Within PBEsol (partly with r2SCAN force constants) + T-matrix and Boltzmann transport, a substitutional S impurity at the O site in corundum-type gallium(III) oxide (neutral, 1e20 defects/cm³) (remark: the same calculation in r2SCAN missed its lab check) is found to have a mean phonon-defect scattering rate τ⁻¹ at a frequency of 1.5 THz of 1.2 ns⁻¹, a mean phonon-defect scattering rate τ⁻¹ at a frequency of 2 THz of 4.8 ns⁻¹, a mean phonon-defect scattering rate τ⁻¹ at a frequency of 3 THz of 95 ns⁻¹, a mean phonon-defect scattering rate τ⁻¹ at a frequency of 4 THz of 76 ns⁻¹, a mean phonon-defect scattering rate τ⁻¹ at a frequency of 6 THz of 75 ns⁻¹ and a mean phonon-defect scattering rate τ⁻¹ at a frequency of 8 THz of 130 ns⁻¹. A substitutional Zn impurity at the Zr site in m-zirconium dioxide (charge -2, no free-carrier scattering, 1e20 defects/cm³) was studied in HSE06 (partly with r2SCAN force constants) + T-matrix and Boltzmann transport (remark: the same calculation in r2SCAN missed its lab check on dopants that give free carriers; the defect's scattering is probably a little low; the host's anharmonic force constants fit less well than usual), where its mean phonon-defect scattering rate τ⁻¹ at a frequency of 4 THz equals 110 ns⁻¹. La on In's site in zinc-blende InAs [F-43m] (neutral, 1e20 defects/cm³) was studied in PBEsol (partly with r2SCAN force constants) + T-matrix and Boltzmann transport (remark: the same calculation in r2SCAN missed its lab check; from a small supercell, whose images affect the defect strongly; the host's gap nearly or wholly closes in this functional), where its mean phonon-defect scattering rate τ⁻¹ at a frequency of 0.5 THz equals 2.1 ns⁻¹, its mean phonon-defect scattering rate τ⁻¹ at a frequency of 1 THz equals 87 ns⁻¹, its mean phonon-defect scattering rate τ⁻¹ at a frequency of 1.5 THz equals 61 ns⁻¹ and its mean phonon-defect scattering rate τ⁻¹ at a frequency of 2 THz equals 43 ns⁻¹. Within HSE06 (partly with r2SCAN force constants) + T-matrix and Boltzmann transport, a substitutional Cr impurity at the Ga site in gallium nitride (neutral, 3 unpaired electrons, 1e20 defects/cm³) (remark: the same calculation in r2SCAN missed its lab check; leaves out scattering by the defect's spin or reorientation; from a small supercell, whose images affect the defect strongly; the force constants are rough) is found to have a mean phonon-defect scattering rate τ⁻¹ at a frequency of 1 THz of 0.30 ns⁻¹, a mean phonon-defect scattering rate τ⁻¹ at a frequency of 1.5 THz of 1.7 ns⁻¹, a mean phonon-defect scattering rate τ⁻¹ at a frequency of 2 THz of 6.3 ns⁻¹, a mean phonon-defect scattering rate τ⁻¹ at a frequency of 3 THz of 41 ns⁻¹, a mean phonon-defect scattering rate τ⁻¹ at a frequency of 4 THz of 48 ns⁻¹ and a mean phonon-defect scattering rate τ⁻¹ at a frequency of 6 THz of 16 ns⁻¹. A substitutional Cr impurity at the Ga site in gallium arsenide (neutral, 3 unpaired electrons, 1e20 defects/cm³) was studied in PBEsol (partly with r2SCAN force constants) + T-matrix and Boltzmann transport (remark: the same calculation in r2SCAN missed its lab check; leaves out scattering by the defect's spin or reorientation; rough, as its electronic state depends on the k-points), where its mean phonon-defect scattering rate τ⁻¹ at a frequency of 0.5 THz equals 3.0 ns⁻¹, its mean phonon-defect scattering rate τ⁻¹ at a frequency of 1 THz equals 420 ns⁻¹, its mean phonon-defect scattering rate τ⁻¹ at a frequency of 1.5 THz equals 58 ns⁻¹, its mean phonon-defect scattering rate τ⁻¹ at a frequency of 2 THz equals 45 ns⁻¹, its mean phonon-defect scattering rate τ⁻¹ at a frequency of 3 THz equals 42 ns⁻¹ and its mean phonon-defect scattering rate τ⁻¹ at a frequency of 4 THz equals 8.1 ns⁻¹. Within HSE06 (partly with r2SCAN force constants) + T-matrix and Boltzmann transport, a W substitutional in silicon (charge -1, 1 unpaired electron, no free-carrier scattering, 1e20 defects/cm³) (remark: the same calculation in r2SCAN missed its lab check on dopants that give free carriers; leaves out scattering by the defect's spin or reorientation; from a small supercell, whose images affect the defect strongly; the force constants are rough) is found to have a mean phonon-defect scattering rate τ⁻¹ at a frequency of 1 THz of 1.3 ns⁻¹, a mean phonon-defect scattering rate τ⁻¹ at a frequency of 1.5 THz of 12 ns⁻¹, a mean phonon-defect scattering rate τ⁻¹ at a frequency of 2 THz of 220 ns⁻¹, a mean phonon-defect scattering rate τ⁻¹ at a frequency of 3 THz of 110 ns⁻¹, a mean phonon-defect scattering rate τ⁻¹ at a frequency of 4 THz of 150 ns⁻¹ and a mean phonon-defect scattering rate τ⁻¹ at a frequency of 6 THz of 110 ns⁻¹. Within PBEsol (partly with r2SCAN force constants) + T-matrix and Boltzmann transport, a substitutional Rh impurity at the Zn site in zinc oxide (neutral, 3 unpaired electrons, 1e20 defects/cm³) (remark: the same calculation in r2SCAN missed its lab check; leaves out scattering by the defect's spin or reorientation; the longest shear waves are probably too slow) is found to have a mean phonon-defect scattering rate τ⁻¹ at a frequency of 0.5 THz of 0.16 ns⁻¹ and a mean phonon-defect scattering rate τ⁻¹ at a frequency of 1 THz of 9.4 ns⁻¹. A substitutional Fe impurity at the In site in c-indium(III) oxide (S6-symmetric In site, charge +1, 4 unpaired electrons, no free-carrier scattering, 1e20 defects/cm³) was studied in r2SCAN + T-matrix and Boltzmann transport (remark: this method missed its lab check on dopants that give free carriers; the defect's scattering is probably a little low; leaves out scattering by the defect's spin or reorientation; the change in the bonds probably reaches beyond the atoms calculated), where its mean phonon-defect scattering rate τ⁻¹ at a frequency of 0.5 THz equals 0.029 ns⁻¹, its mean phonon-defect scattering rate τ⁻¹ at a frequency of 1 THz equals 0.42 ns⁻¹, its mean phonon-defect scattering rate τ⁻¹ at a frequency of 1.5 THz equals 1.9 ns⁻¹, its mean phonon-defect scattering rate τ⁻¹ at a frequency of 2 THz equals 6.1 ns⁻¹, its mean phonon-defect scattering rate τ⁻¹ at a frequency of 3 THz equals 48 ns⁻¹ and its mean phonon-defect scattering rate τ⁻¹ at a frequency of 4 THz equals 63 ns⁻¹. Within r2SCAN + T-matrix and Boltzmann transport, H on N's site in BN [F-43m] (neutral, H relaxed off the site, 1e20 defects/cm³) (remark: this method missed its lab check) is found to have a mean phonon-defect scattering rate τ⁻¹ at a frequency of 3 THz of 1.0 ns⁻¹, a mean phonon-defect scattering rate τ⁻¹ at a frequency of 4 THz of 3.6 ns⁻¹, a mean phonon-defect scattering rate τ⁻¹ at a frequency of 6 THz of 28 ns⁻¹, a mean phonon-defect scattering rate τ⁻¹ at a frequency of 8 THz of 170 ns⁻¹, a mean phonon-defect scattering rate τ⁻¹ at a frequency of 12 THz of 300 ns⁻¹ and a mean phonon-defect scattering rate τ⁻¹ at a frequency of 16 THz of 160 ns⁻¹. Within r2SCAN + T-matrix and Boltzmann transport, a substitutional K impurity at the C site in 4H-silicon carbide (4H polytype, hexagonal (h) C site, charge +1, 2 unpaired electrons, no free-carrier scattering, 1e20 defects/cm³) (remark: this method missed its lab check on dopants that give free carriers; the defect's scattering is probably a little low; leaves out scattering by the defect's spin or reorientation) is found to have a mean phonon-defect scattering rate τ⁻¹ at a frequency of 2 THz of 0.64 ns⁻¹, a mean phonon-defect scattering rate τ⁻¹ at a frequency of 3 THz of 8.4 ns⁻¹, a mean phonon-defect scattering rate τ⁻¹ at a frequency of 4 THz of 500 ns⁻¹, a mean phonon-defect scattering rate τ⁻¹ at a frequency of 6 THz of 46 ns⁻¹, a mean phonon-defect scattering rate τ⁻¹ at a frequency of 8 THz of 110 ns⁻¹ and a mean phonon-defect scattering rate τ⁻¹ at a frequency of 12 THz of 150 ns⁻¹. Within PBEsol (partly with r2SCAN force constants) + T-matrix and Boltzmann transport, P on O's site in ZnInGaO4 [R3m] (ordered model, (3 Ga + 1 Zn)-coordinated O site, charge -1, no free-carrier scattering, 1e20 defects/cm³) (remark: the same calculation in r2SCAN missed its lab check on dopants that give free carriers; the defect's scattering is probably a little low; the real, disordered material conducts heat much less well) is found to have a mean phonon-defect scattering rate τ⁻¹ at a frequency of 0.5 THz of 0.15 ns⁻¹ and a mean phonon-defect scattering rate τ⁻¹ at a frequency of 1 THz of 3.5 ns⁻¹. Within r2SCAN + T-matrix and Boltzmann transport, Cr on Al's site in alpha-Al2O3 [R-3c] (charge -1, 4 unpaired electrons, no free-carrier scattering, 1e20 defects/cm³) (remark: this method missed its lab check on dopants that give free carriers; the defect's scattering is probably a little low; leaves out scattering by the defect's spin or reorientation) is found to have a mean phonon-defect scattering rate τ⁻¹ at a frequency of 2 THz of 4.6 ns⁻¹, a mean phonon-defect scattering rate τ⁻¹ at a frequency of 3 THz of 47 ns⁻¹, a mean phonon-defect scattering rate τ⁻¹ at a frequency of 4 THz of 200 ns⁻¹, a mean phonon-defect scattering rate τ⁻¹ at a frequency of 6 THz of 180 ns⁻¹, a mean phonon-defect scattering rate τ⁻¹ at a frequency of 8 THz of 130 ns⁻¹ and a mean phonon-defect scattering rate τ⁻¹ at a frequency of 12 THz of 120 ns⁻¹. An interstitial Ti atom in zinc blende boron phosphide [F-43m] (charge +1, 3 unpaired electrons, no free-carrier scattering, 1e20 defects/cm³) was studied in PBEsol (partly with r2SCAN force constants) + T-matrix and Boltzmann transport (remark: the same calculation in r2SCAN missed its lab check on dopants that give free carriers; leaves out scattering by the defect's spin or reorientation), where its mean phonon-defect scattering rate τ⁻¹ at a frequency of 1.5 THz equals 0.13 ns⁻¹, its mean phonon-defect scattering rate τ⁻¹ at a frequency of 2 THz equals 0.43 ns⁻¹, its mean phonon-defect scattering rate τ⁻¹ at a frequency of 3 THz equals 2.4 ns⁻¹, its mean phonon-defect scattering rate τ⁻¹ at a frequency of 4 THz equals 8.7 ns⁻¹, its mean phonon-defect scattering rate τ⁻¹ at a frequency of 6 THz equals 70 ns⁻¹ and its mean phonon-defect scattering rate τ⁻¹ at a frequency of 8 THz equals 180 ns⁻¹. A vacancy on Sb's site in zinc-blende GaSb [F-43m] (charge +3, no free-carrier scattering, 1e20 defects/cm³) was studied in PBEsol (partly with r2SCAN force constants) + T-matrix and Boltzmann transport (remark: the same calculation in r2SCAN missed its lab check on dopants that give free carriers; the defect's scattering is probably a little low; the host's gap nearly or wholly closes in this functional; a lower structure may have been missed; this charge state may not be the stable one), where its mean phonon-defect scattering rate τ⁻¹ at a frequency of 0.5 THz equals 1.6 ns⁻¹, its mean phonon-defect scattering rate τ⁻¹ at a frequency of 1 THz equals 43 ns⁻¹, its mean phonon-defect scattering rate τ⁻¹ at a frequency of 1.5 THz equals 120 ns⁻¹, its mean phonon-defect scattering rate τ⁻¹ at a frequency of 2 THz equals 110 ns⁻¹ and its mean phonon-defect scattering rate τ⁻¹ at a frequency of 3 THz equals 37 ns⁻¹. Within HSE06 (partly with r2SCAN force constants) + T-matrix and Boltzmann transport, a substitutional Ga impurity at the Zn site in zinc selenide (charge +1, no free-carrier scattering, 1e20 defects/cm³) (remark: the same calculation in r2SCAN missed its lab check on dopants that give free carriers; the defect's scattering is probably a little low) is found to have a mean phonon-defect scattering rate τ⁻¹ at a frequency of 0.5 THz of 0.0073 ns⁻¹, a mean phonon-defect scattering rate τ⁻¹ at a frequency of 1 THz of 0.12 ns⁻¹, a mean phonon-defect scattering rate τ⁻¹ at a frequency of 1.5 THz of 1.3 ns⁻¹, a mean phonon-defect scattering rate τ⁻¹ at a frequency of 2 THz of 13 ns⁻¹ and a mean phonon-defect scattering rate τ⁻¹ at a frequency of 3 THz of 24 ns⁻¹.